Simulation summary

Calculations on the reaction O-H* + Ru(EtCp)(dmpd) → O-Ru(EtCp)* + Hdmpd (Ru(EtCp)(dmpd) = (2,4-dimethylpentadienyl)(ethylcyclopentadienyl)ruthenium) at a full inhibitor layer of bis(dimethylamino)dimethylsilane (bound by SiMe2(NMe2)2 + H* → SiC4H12N* + C2H7N; 2.1 per nm²), less one molecule per cell, on amorphous SiO2 with 4.1 OH per nm² (1.45 nm² cell) with r2SCAN+rVV10 (remark: not checked against measurements; from a constrained structure, not a true saddle; one patch of a glass that a learned potential made; the reference layer relaxed to a lower form; the slab has a lower form) yield an energy of the transition state with respect to the separated reactants of 0.36 eV, a surface reaction barrier starting from the adsorbed state of 1.23 eV and a transition-state energy difference between the inhibited and uninhibited surfaces (inhibited − uninhibited, each at its best site) of 0.92 eV.
With optB88-vdW//r2SCAN+rVV10, we obtain for the reaction N-H* + MoO2Cl2 → N-MoO2Cl* + HCl at a full inhibitor layer of benzoic acid (bound by PhCOOH + NH2* → C7H5O2* + NH3; 4.3 per nm²) on a-Si₃N₄ surface bearing 4.3 NH₂ groups and 4.3 NH groups per nm² (cell footprint 1.16 nm²) (remark: not checked against measurements; an unconfirmed saddle; its edge-sharing tetrahedra may be unusually reactive; one patch of a glass that a learned potential made; the slab has a lower form) an energy of the transition state with respect to the separated reactants of 1.96 eV and a surface reaction barrier starting from the adsorbed state of 2.46 eV.
Calculations on the reaction O-H* + Mo(MeCp)(CO)2(NO) → O-Mo(CO)2(NO)* + MeCpH (Mo(MeCp)(CO)2(NO) = dicarbonyl(methylcyclopentadienyl)(nitrosyl)molybdenum) at a full inhibitor layer of acetylacetone (enol) (bound by Hacac + OH* → C5H7O2* + H2O; 3.6 per nm²), less one molecule per cell, on amorphous Al₂O₃ film surface with an areal OH density of 7.2/nm² (cell footprint 1.11 nm²) with optB88-vdW//r2SCAN+rVV10 (remark: not checked against measurements; one patch of a glass that a learned potential made; the slab has a lower form) yield an energy of the transition state with respect to the separated reactants of 0.96 eV, a surface reaction barrier starting from the adsorbed state of 1.82 eV, a transition-state energy difference between the inhibited and uninhibited surfaces (inhibited − uninhibited, each at its best site) of 0.96 eV, a reaction energy to the adsorbed products, relative to the separated reactants of 0.36 eV and a reaction energy from the separated reactants to the separated products of 0.51 eV.
Calculations on the reaction O-H* + Hf(NMe2)4 → O-Hf(NMe2)3* + HNMe2 (Hf(NMe2)4 = tetrakis(dimethylamido)hafnium) at a full inhibitor layer of 3-hexyne (bound by hexyne + H* → C6H11*; 2.5 per nm²) on amorphous HfO₂ film surface with an areal OH density of 6.7/nm² (cell footprint 1.19 nm²) with HSE06-D3(BJ)//r2SCAN+rVV10 (remark: not checked against measurements; a surface atom is drawn up, over an unknown barrier; an unconfirmed saddle; one patch of a glass that a learned potential made; the top may be a constrained point on the way into the layer) yield an energy of the transition state with respect to the separated reactants of 1.00 eV, a surface reaction barrier starting from the adsorbed state of 1.79 eV and a transition-state energy difference between the inhibited and uninhibited surfaces (inhibited − uninhibited, each at its best site) of 3.05 eV.
With optB88-vdW//r2SCAN+rVV10, we obtain for the reaction Mo(PhEt)2 → C16H19Mo* + H* (by C-H scission; Mo(PhEt)2 = bis(ethylbenzene)molybdenum) at a full inhibitor layer of butylphosphonic acid (bound by BuPO3H2 → PC4H10O3* + ½ H2; 5.4 per nm²), less one molecule per cell, on W(110) (clean surface) (cell footprint 1.48 nm²) (remark: not checked against measurements; an unconfirmed saddle; the reference layer relaxed to a lower form) an energy of the transition state with respect to the separated reactants of 1.66 eV, a surface reaction barrier starting from the adsorbed state of 2.50 eV and a transition-state energy difference between the inhibited and uninhibited surfaces (inhibited − uninhibited, each at its best site) of 4.55 eV.
With rev-vdW-DF2//r2SCAN+rVV10, we obtain for the reaction Si2Cl6 → Si(SiCl3)Cl2* + Cl* on bare TiN(100) surface (cell footprint 1.16 nm²) (remark: r2SCAN+rVV10 missed its lab check on barriers; a lower path may exist; an unconfirmed saddle) an energy of the transition state with respect to the separated reactants of -2.60 eV.
With optB88-vdW//r2SCAN+rVV10, we obtain for the reaction [C2F3O2]* + Ru(EtCp)2 → EtCp* + [C2F3O2]Ru(EtCp)* (Ru(EtCp)2 = bis(ethylcyclopentadienyl)ruthenium) at a full inhibitor layer of CF3COOH (bound by CF3COOH → C2O2F3* + ½ H2; 6.3 per nm²), less one molecule per cell, on Ru(0001) (clean surface) (cell footprint 1.57 nm²) (remark: not checked against measurements; from a constrained structure, not a true saddle) an energy of the transition state with respect to the separated reactants of 4.72 eV and a surface reaction barrier starting from the adsorbed state of 5.92 eV.
Calculations on the reaction Mo(PhEt)2 → Mo(PhEt)* + PhEt* (Mo(PhEt)2 = bis(ethylbenzene)molybdenum) at a full inhibitor layer of butanethiol (bound by BuSH → C4H9S* + ½ H2; 5.9 per nm²), less one molecule per cell, on Mo(110) (clean surface) (cell footprint 1.54 nm²) with optB88-vdW//r2SCAN+rVV10 (remark: not checked against measurements; a structure isn't fully relaxed; from a constrained structure, not a true saddle; the inhibitors move aside, over an unknown barrier) yield an energy of the transition state with respect to the separated reactants of 8.02 eV and a transition-state energy difference between the inhibited and uninhibited surfaces (inhibited − uninhibited, each at its best site) of 10.95 eV.
With PBE0-D3(BJ) on r2SCAN+rVV10 geometries, we obtain for the reaction Si-O + HBr → Si-Br + H-O of one molecule with one Si-O bond in porous organosilicate glass (SiCOH) with two methyl groups to three Si (modelled as Si27C18O45H54) (at one 1.62 Å bond picked as typical, with the attacked Si bonded to 3 O and 1 C, and the leaving O to 2 Si at an angle of 141° to the bond) (remark: barely checked against measurements; the glass is a bond-switching model; probably about 0.2 eV too low, to judge by coupled cluster on molecules) a transition-state energy relative to the gas-phase molecule and pristine glass of 1.07 eV and a ΔE‡ relative to the molecule's lowest minimum beside the bond of 1.44 eV.
Calculations on the reaction Si-O + HF → Si-F + H-O of one molecule with one Si-O bond in phosphosilicate glass with one P to eight Si (modelled as Si32P4O74) (lowest found in a search over such bonds) with rev-vdW-DF2 on r2SCAN+rVV10 geometries (remark: barely checked against measurements; the glass is a bond-switching model; probably about 0.2 eV too low, to judge by coupled cluster on molecules; the molecule may have easier ways to react) yield a transition-state energy relative to the gas-phase molecule and pristine glass of 0.46 eV.